Calculated properties

Task: estimate the PBEsol result for Pu2Pt2Pb (P4/mbm).
Answer: formation energy -0.77 eV/atom

Q: What does LDA give for C4H3P3 (Pc) (remark: doubtful)?
A: The electron effective mass is 0.98 m_e.

Task: estimate the r²SCAN+rVV10 result for Ta2NaLiO6 (Amm2).
Answer: formation energy -2.91 eV/atom

Q: What does r2SCAN give for AlPtSr2 (R3m) (under biaxial strain of +1.2% in the (0001) plane)?
A: The lattice constant a is 4.387 Å, the lattice constant c is 24.88 Å, the density is 4.773 g/cm³, the mean distance to the nearest neighbour is 2.921 Å, the shortest distance from Al to its first shell of neighbours is 2.533 Å and the longest distance from Al to its first shell of neighbours is 2.533 Å.

Task: estimate the PBEsol result for La8Sb3As2S3 (C2/m) (-1% uniaxial strain along [001]).
Answer: volume 28.9 Å³/atom

Task: estimate the PBEsol result for Na2SrS2 (I4/mmm) (cell parameters taken from SrAg2S2).
Answer: bulk modulus 60 GPa

Q: What does PET-OMat-S (machine-learned potential) give for AlIn4AsSb4 (R3m)?
A: The formation energy is -0.14 eV/atom.

Q: What does r2SCAN give for Y2S3 (Ia-3)?
A: The electron effective mass is 0.60 m_e.